Computed values

hexagonal As3Ba2In2Pt(0001) in P-6m2 was studied in r2SCAN+rVV10, where its surface energy per unit area equals 0.94 J/m^2.
trigonal GeS2Y3(11-22) in P3_112 was studied in r²SCAN, where its surface energy per unit area equals 0.74 J/m^2.
monoclinic Ga3SiTiV11(13-1) in Cm was studied in GGA-PBEsol, where its surface energy per unit area equals 2.52 J/m^2.
tetragonal CCr2PrSi2(001) in P4/mmm (different surface termination) was studied in GGA-PBEsol, where its surface energy per unit area equals 1.75 J/m^2.
monoclinic SeSn3Te2(201) in Cm was studied in r2SCAN+rVV10, where its surface energy per unit area equals 0.37 J/m^2.
Within r²SCAN, monoclinic Bi8F6Ti(20-1) in C2/m is found to have a surface energy per unit area of 0.12 J/m^2.
cubic GeSi3Sn4(211) in P-43m was studied in r²SCAN (remark: may be polar), where its surface energy per unit area equals 1.03 J/m^2.
The (311) surface of zinc-blende GeSi in F-43m was studied in r²SCAN (remark: may be polar), where its surface energy per unit area equals 1.53 J/m^2.
Within r2SCAN+rVV10, the (100) surface of HgSe2 in Pa-3 is found to have a surface energy per unit area of 0.30 J/m^2.
Within r²SCAN, monoclinic aluminium orthoborate(201) in C2/c is found to have a surface energy per unit area of 1.11 J/m^2.
triclinic Cu3O19Ta7(10-1) in P-1 was studied in r2SCAN+U (remark: may be polar), where its surface energy per unit area equals 1.33 J/m^2.
cubic BiMg23Sr6(111) in Fm-3m was studied in r²SCAN, where its surface energy per unit area equals 0.70 J/m^2.
orthorhombic Cs2F5NbO2(011) in Fmm2 was studied in r2SCAN+rVV10, where its surface energy per unit area equals 0.17 J/m^2.
tetragonal NO3WY(001) in P4_1 was studied in r²SCAN, where its surface energy per unit area equals 0.94 J/m^2.
Within r2SCAN+rVV10, monoclinic CoO24Sc3W4Y4(111) in Cc (non-spin-polarized) (remark: may be polar) is found to have a surface energy per unit area of 1.71 J/m^2.
Within r²SCAN, orthorhombic CoPt(001) in Pmma is found to have a surface energy per unit area of 1.77 J/m^2.
Within r²SCAN, tetragonal ErGa6(211) in P4/nbm (remark: perhaps lowered by a distortion) is found to have a surface energy per unit area of 0.85 J/m^2.
monoclinic Pt5SbSe3(012) in Pc was studied in r²SCAN, where its surface energy per unit area equals 0.93 J/m^2.
Within r2SCAN+rVV10, tetragonal thallium dilead pentabromide(112) in I4/mcm is found to have a surface energy per unit area of 0.29 J/m^2.
tetragonal LiMnN2(110) in I-42d was studied in r²SCAN, where its surface energy per unit area equals 1.37 J/m^2.
cubic NiSc2Tc(311) in Fm-3m (non-spin-polarized) was studied in r2SCAN+rVV10, where its surface energy per unit area equals 1.94 J/m^2.
Within r²SCAN, cubic LaLiMg2(100) in F-43m is found to have a surface energy per unit area of 0.85 J/m^2.
monoclinic C2N4Si5(13-3) in Cm was studied in r²SCAN, where its surface energy per unit area equals 2.83 J/m^2.
Within r²SCAN, the (101) surface of Sc2GeS5 in P-1 is found to have a surface energy per unit area of 0.56 J/m^2.
Within r²SCAN, D019 Fe3Sn(10-10) is found to have a surface energy per unit area of 1.18 J/m^2.
orthorhombic FeIr5(130) in Cmmm was studied in r²SCAN, where its surface energy per unit area equals 2.89 J/m^2.
monoclinic C2MoTi2(20-1) in C2/m was studied in r²SCAN, where its surface energy per unit area equals 1.82 J/m^2.
Within r²SCAN, the (100) surface of CsAlSi16 in Fd-3m is found to have a surface energy per unit area of 1.18 J/m^2.
hexagonal B3BeO2Sc4(10-13) in P-6m2 was studied in r²SCAN, where its surface energy per unit area equals 1.91 J/m^2.
monoclinic Mg3Se2Te(101) in Cc was studied in r2SCAN+rVV10, where its surface energy per unit area equals 0.56 J/m^2.
hexagonal Au4BaCa(10-13) in P6/mmm was studied in r²SCAN, where its surface energy per unit area equals 0.68 J/m^2.
Within r²SCAN, the (10-12) surface of V2MoN3 in P-6m2 is found to have a surface energy per unit area of 2.67 J/m^2.